ZrSe<sub>2</sub>(100) surface (space group Pca2<sub>1</sub>, #29), 13.3 Å thin film / SevenNet-l3i5 (machine-learned potential) / surface energy: 0.66 J/m²
lautite (CuAsS) (space group Pnma, #62), (001) surface plane, 8.1 Å thin film / PET-MAD-S 1.6 (machine-learned potential) / surface energy: 1.11 J/m²
NiPdGeSi(001) surface (space group P2<sub>1</sub>, #4), 16.7 Å thin film / GGA-PBEsol (remark: doubtful: the cells may differ in a second way, such as a distortion that only some of them made, so their differences needn't come from the stated change) / surface energy: 1.10 J/m²
MgLi<sub>5</sub>(10-10) surface (space group P-62m, #189), 13.7 Å thin film / SevenNet-0 (machine-learned potential) / surface energy: 0.37 J/m²